Within PBEsol+D4, K2CaH3F (Immm) (+1% biaxial strain in the (001) plane, other dimensions held) is found to have a frequency of the lowest Γ-point optical mode (negative values denote imaginary frequencies) of 66.83 cm^-1.